DFT results

CaHgGe (#186) by vdW-DF-C09 => density of states within about 0.2 eV of the Fermi level 0.111 states/eV per atom
FeCoPt5 (#160) by optPBE-vdW => density of states within about 0.2 eV of the Fermi level 1.027 states/eV per atom, spin polarisation near the Fermi level -20.72 %, largest spin moment on one atom 2.888 μB